We ran HSE06 on Al on Zr's site in ZrSiO4 (I41/amd) (remark: not checked against measurements) and found that its maximum stable charge state is 1 e and its lowest thermodynamically stable charge state is -1 e.

We ran DD-RSH-CAM on a N substitutional on Sb (N(Sb)) in AlSb (F-43m, cubic) and found that its maximum stable charge state is 0.00 e.

We ran r2SCAN+rVV10 with HSE06 band edges on a La substitutional on B (La(B)) in hexagonal BN (remark: a further charge may be stable) and found that its maximum stable charge state is 1 e and its lowest thermodynamically stable charge state is -1 e.

We ran DD-RSH-CAM on a Si substitutional on O (Si(O)) in ordered PbZr0.5Ti0.5O3 (R3m, rhombohedral) (on the 9b site with 1 Ti + 1 Zr neighbours at a mean 2.05 Å) (remark: a further charge may be stable) and found that its maximum stable charge state is 4 e and its lowest thermodynamically stable charge state is -2 e.

We ran r2SCAN+rVV10 with HSE06 band edges on a H substitutional on Te (H(Te)) in rhombohedral GeTe (remark: a further charge may be stable; a charge may not be stable; this method missed its lab check) and found that its maximum stable charge state is 1 e and its lowest thermodynamically stable charge state is -1 e.

When Mg on Al's site in Al7BN8 (Cm) (an ordered alloy, on the 4b site with 4 N neighbours at a mean 1.90 Å) is calculated with r2SCAN with HSE06 band edges (remark: a further charge may be stable; this method missed its lab check), the maximum stable charge state is 2 e.

We ran r2SCAN with HSE06 band edges on P at an interstitial site (P(i)) in ordered Hf0.5Zr0.5O2 (P-1, triclinic) (an ordered alloy) (remark: a lower state may be missing) and found that its maximum stable charge state is 5 e and its lowest thermodynamically stable charge state is -3 e.

When Ti at an interstitial site (Ti(i)) in rhombohedral AlLaO3 (R-3c, rhombohedral) is calculated with HSE06 (remark: a lower state may be missing; the guest may have taken a host atom's site; a further charge may be stable; this method missed its lab check), the maximum stable charge state is 4 e.

We ran r2SCAN with HSE06 band edges on a Ti substitutional on Al (Ti(Al)) in cubic AlAs (remark: this method missed its lab check) and found that its maximum stable charge state is 1 e and its lowest thermodynamically stable charge state is -1 e.

We ran r2SCAN with HSE06 band edges on a Sr substitutional on Cu (Sr(Cu)) in Cu2O (Pn-3m, cubic) (remark: a further charge may be stable; this method missed its lab check) and found that its maximum stable charge state is 1 e and its lowest thermodynamically stable charge state is 0.00 e.

We ran r2SCAN with HSE06 band edges on a Ru substitutional on Ge (Ru(Ge)) in α-quartz GeO2 (P3121, trigonal) (remark: the carriers may be the host's own; a charge may not be stable) and found that its maximum stable charge state is 3 e.

We ran DD-RSH-CAM on Ge on Be's site in wurtzite BeO (P63mc) (remark: a further charge may be stable) and found that its maximum stable charge state is 2 e and its lowest thermodynamically stable charge state is -4 e.

We ran HSE06 on P on Se's site in α-GeSe (Pnma) (remark: not checked against measurements) and found that its maximum stable charge state is 0.00 e and its lowest thermodynamically stable charge state is -1 e.

When a B substitutional on Se (B(Se)) in gamma-InSe (on the 3a site with 3 In neighbours at a mean 2.65 Å) is calculated with r2SCAN+rVV10 with HSE06 band edges, the maximum stable charge state is 0.00 e and the lowest thermodynamically stable charge state is -1 e.

When a Cr substitutional on Ge (Cr(Ge)) in cristobalite-like GeSe2 (I-42d, tetragonal) is calculated with HSE06 (remark: a charge may not be stable; this method missed its lab check), the maximum stable charge state is 1 e.

We ran DD-RSH-CAM on a Si substitutional on Sc (Si(Sc)) in ordered Sc0.125Al0.875N (Cm, monoclinic) (an ordered alloy) (remark: a further charge may be stable; this method missed its lab check) and found that its maximum stable charge state is 1 e and its lowest thermodynamically stable charge state is 0.00 e.